First-principles data

Cu2In in Cmcm, +1.5% biaxial strain in the (001) plane | r2SCAN+D3(BJ)-ATM | cell volume per atom: 15.0 Å³ per atom